[r²SCAN] CsGaUO2(PO4)2 in P-1: G = 14.6 GPa, Young modulus = 37.9 GPa, Poisson's ratio σ = 0.30, mass per unit volume = 4.23 g/cc, bulk modulus under hydrostatic loading = 28.5 GPa, universal anisotropy index (5G_V/GR + KV/KR − 6) = 2.9
[r2SCAN+rVV10] La₅Sn₂Bi₂ in Cmce: volume per atom = 33.8 Å3/atom